1. alpha-elemental bismuth: PBE highest Γ-point phonon frequency of the simulation cell 102.6 cm⁻¹
2. AlScSi2O7 [C2, #5]: SevenNet-l3i5 (machine-learned potential) G_VRH 72.65 GPa, polycrystalline Young's modulus (Hill) 190.3 GPa, νH 0.309, longitudinal acoustic velocity (polycrystalline average) 8.828 km/s, vt (polycrystal) 4.637 km/s, Debye temperature from elastic constants 700.0 K
3. CdMgCl4, freestanding sheet, in-plane εxx = εyy = +1.5%: HSE06@PBE computed energy gap 5.69 eV
4. NbRuSr2O6 [I4/m, #87]: PBEsol min. optical phonon freq. at Γ (imag. as negative) 16.11 cm⁻¹